Calculated properties

At the PBEsol level, tetragonal PtSrZn (#129) (remark: without LO-TO splitting) shows a top zone-centre optical mode of 174 cm⁻¹.

At the PBEsol level, a neutral Ru-on-Ta antisite defect (Ru(Ta)) in cubic CrRuTa2 (#225) (32-atom supercell, elemental reference states) shows a formation enthalpy of 1.7 eV.

At the PBEsol level, the (010) surface of NaC (Immm) (10.8 Å film) shows an electron affinity (EA) of 2.0 eV.

According to optPBE-vdW, the (001) face of orthorhombic B3Nb2 (#63) (4.7 Å thick film) has a WF of 4.6 eV.